DFT results

| Formula | Symmetry | System | Theory | Remark | ΔE_sub [eV] |
|---|---|---|---|---|---|
| ScCo | Pm-3m, cubic | Ti incorporated on the Sc sublattice, sublattice concentration 1/16 | r²SCAN | doubtful | -0.4 |